Calculated properties

PBEsol run on KNaTlPO4 (I-4, No. 82) (remark: doubtful: the cell and its end members may not have kept one structure) finished: mixing energy relative to Na2TlPO4 and K2TlPO4 in the I-42m structure = -5.009 meV per atom